formula	case	functional	remark	peak polar displacement between the walls normalised to that of the uniformly polarised layer
neutral 180-degree domain wall in single-layer SiTe with the SnS structure	started between two rows, two walls per 6 cells	r2SCAN+rVV10	not checked against measurements; the wall may be at a saddle, and functionals differ widely	0.54